Simulation summary

Q: What does r²SCAN+U give for spinel zinc manganese oxide?
A: The nearest neighbours (Mn–O) is 1.93 Å and the nearest neighbours (Zn–O) is 1.97 Å.

Q: What does r2SCAN give for Ir2La8Rh3 in C2/m, No. 12?
A: The nearest neighbours (La–Rh) is 2.83 Å and the nearest neighbours (La–Ir) is 2.86 Å.

Q: What does r²SCAN+U give for TlUV2O8 in P-3m1?
A: The nearest neighbours (V–O) is 1.61 Å, the nearest neighbours (U–O) is 2.14 Å and the nearest neighbours (Tl–O) is 3.04 Å.

Q: What does r²SCAN+rVV10 give for Ba4N4Pa in C2/m, No. 12?
A: The nearest neighbours (Pa–N) is 2.21 Å and the nearest neighbours (Ba–N) is 2.56 Å.

Q: What does r2SCAN give for Ba6NPt2 in P2_1/c, No. 14?
A: The nearest neighbours (Ba–N) is 2.68 Å and the nearest neighbours (Ba–Pt) is 3.14 Å.

Q: What does r2SCAN give for CHf2Zn2 in R-3m, No. 166?
A: The nearest neighbours (Hf–C) is 2.25 Å and the nearest neighbours (Zn–Zn) is 2.65 Å.

Q: What does r2SCAN give for Cu3BS4 in I-42m?
A: The nearest neighbours (B–S) is 1.93 Å and the nearest neighbours (Cu–S) is 2.25 Å.

Q: What does r2SCAN give for Sc6PdIn2 in P-62m?
A: The nearest neighbours (Sc–Pd) is 2.71 Å and the nearest neighbours (Sc–In) is 3.08 Å.

Q: What does r2SCAN give for Au2Rb6S in Pnnm, No. 58?
A: The nearest neighbours (Rb–S) is 3.21 Å and the nearest neighbours (Rb–Au) is 3.48 Å.

Q: What does r²SCAN+rVV10 give for Rb3KAu6S5 in P31m?
A: The nearest neighbours (Au–S) is 2.31 Å, the nearest neighbours (K–S) is 3.27 Å and the nearest neighbours (Rb–S) is 3.32 Å.

Task: estimate the r2SCAN result for Cu4PtTa in F-43m, No. 216.
Answer: nearest neighbours (Cu–Cu) 2.38 Å, nearest neighbours (Pt–Cu) 2.79 Å and nearest neighbours (Ta–Cu) 2.79 Å

Q: What does r2SCAN give for AuCr2HS4 in P-6m2, No. 187?
A: The nearest neighbours (H–S) is 1.63 Å, the nearest neighbours (Au–S) is 2.30 Å and the nearest neighbours (Cr–S) is 2.40 Å.

Q: What does r2SCAN give for Ag3Al4Ca2In in P-4m2, No. 115?
A: The nearest neighbours (Ag–Al) is 2.53 Å, the nearest neighbours (In–Al) is 2.73 Å and the nearest neighbours (Ca–Al) is 3.31 Å.

Q: What does r2SCAN give for SrLaGe in Pnma?
A: The nearest neighbours (La–Ge) is 3.15 Å and the nearest neighbours (Sr–Ge) is 3.39 Å.

Q: What does r²SCAN+rVV10 give for C11H10AuCl4N in P-1, No. 2?
A: The nearest neighbours (N–H) is 1.02 Å, the nearest neighbours (H–C) is 1.08 Å, the nearest neighbours (C–C) is 1.38 Å and the nearest neighbours (Au–Cl) is 2.30 Å.

Q: What does r2SCAN give for CaRh2Zn9 in I4_1/amd, No. 141?
A: The nearest neighbours (Zn–Zn) is 2.54 Å, the nearest neighbours (Rh–Zn) is 2.56 Å and the nearest neighbours (Ca–Zn) is 3.29 Å.

Q: What does r2SCAN give for TiSb (titanium monoantimonide) in P6_3/mmc, No. 194?
A: The nearest neighbours (Ti–Sb) is 2.76 Å.

Task: estimate the r2SCAN result for Ce2Rh3Si5 in Ibam, No. 72.
Answer: nearest neighbours (Rh–Si) 2.38 Å and nearest neighbours (Ce–Si) 3.03 Å

Task: estimate the r2SCAN result for Al9MgNi2 in I4_1/amd, No. 141.
Answer: nearest neighbours (Ni–Al) 2.50 Å, nearest neighbours (Al–Al) 2.60 Å and nearest neighbours (Mg–Al) 3.15 Å

Q: What does r2SCAN give for LaO4PrRb2 in P2/m, No. 10?
A: The nearest neighbours (Pr–O) is 2.45 Å, the nearest neighbours (La–O) is 2.46 Å and the nearest neighbours (Rb–O) is 2.97 Å.

Q: What does r2SCAN give for GaLiSr in I4/mmm, No. 139?
A: The nearest neighbours (Ga–Ga) is 2.58 Å, the nearest neighbours (Li–Ga) is 2.70 Å and the nearest neighbours (Sr–Ga) is 3.34 Å.

Task: estimate the r2SCAN result for Al3Au5Sr2 in Ibam, No. 72.
Answer: nearest neighbours (Au–Al) 2.54 Å and nearest neighbours (Sr–Au) 3.16 Å

Q: What does r2SCAN give for La6NiIr2Pt in R3?
A: The nearest neighbours (La–Ni) is 2.84 Å, the nearest neighbours (La–Ir) is 2.90 Å and the nearest neighbours (La–Pt) is 2.95 Å.

Task: estimate the r²SCAN+rVV10 result for Tl2CuHgCl5 in Cmc21.
Answer: nearest neighbours (Cu–Cl) 2.24 Å, nearest neighbours (Hg–Cl) 2.60 Å and nearest neighbours (Tl–Cl) 3.06 Å